| crystal | case | functional | remark | electron affinity [eV] |
|---|---|---|---|---|
| NbOBrI | free-standing 2D crystal, both in-plane lattice constants changed by +1.5% | PBE0@PBE | - | 3.8 |
| tin(II) sulfide | free-standing 2D crystal, both in-plane lattice constants changed by +1.5% | r2SCAN meta-GGA | doubtful: it relaxed to a cell whose proportions differ from the given one's by over 8% | 3.1 |
| InGaSSe | free-standing 2D crystal | DFT-LDA | - | 4.6 |
| stannous oxide | free-standing 2D crystal | HSE06 hybrid DFT | - | 2.6 |
| In2GaSe2S | free-standing 2D crystal, +1.5% uniaxial strain along the shortest lattice vector, other dimensions fixed | DFT (PBEsol) | - | 4.5 |
| GeBiSbS4 | free-standing 2D crystal | LAK | doubtful | 5.6 |
| ordered InTe0.5Se0.5 | free-standing 2D crystal, uniaxial strain of -2% in the sheet plane, transverse to the shortest primitive vector | HSE06 hybrid DFT | doubtful | 3.8 |
| bismuth trichloride | free-standing 2D crystal | HSE06@PBE | - | 4.0 |
| ordered Sb2Se2.5S0.5 | free-standing 2D crystal | DFT (PBE) | - | 4.7 |
| PbHgBr4 | free-standing 2D crystal, in the unit cell of CdHgBr4 | WC | - | 4.5 |
| Mo4S6TeSe | free-standing 2D crystal, both in-plane lattice constants changed by -1.5% | DFT (PBEsol) | doubtful | 4.4 |
| ordered W0.5Mo0.5Te2 | free-standing 2D crystal, uniaxial strain of +0.75% in the sheet plane, transverse to the shortest primitive vector | DFT (PBE) | - | 3.6 |
| BiSbSe3 | free-standing 2D crystal | PBE0@PBE | doubtful | 4.7 |
| ordered Ge0.5Sn0.5Se2 | free-standing 2D crystal, both in-plane lattice constants changed by +1.6% | DFT (PBE) | - | 5.6 |
| ZnSnBr6 | sheet, +1% biaxial strain in its plane | r2SCAN meta-GGA | - | 5.0 |
| PbSnCl4 | sheet | SCAN | - | 4.4 |